WC predicts that a (111)-oriented surface of L12 CuNi3 (10.1 Å film) (remark: doubtful: it includes the strain energy of another functional's geometry) has an E_surf of 2.12 J/m2. r²SCAN gives a (001)-oriented surface of yttrium tantalate in P2_1, #4 (10.8 Å film) (remark: doubtful: it includes the strain energy of another functional's geometry) an E_surf of 1.94 J/m2.